LAK run on Cl on O's site in a stack of amorphous HfO2 and amorphous SiO2 between TiN(001) electrodes with 1.7 more O per nm², 11.3 Å from the electrode's outer plane at interface 1 (with the amorphous HfO2) and 0.9 Å from the boundary between the oxides, in the amorphous HfO2, at a site bonded to 3 Hf, 8.6×10¹³ per cm² (remark: one site in one model) finished: charge state at the electrode's Fermi level = 1 e, number of Bader electrons that the electrode gains from the defect = 0.44, Bader charge of the Cl atom = -0.75 e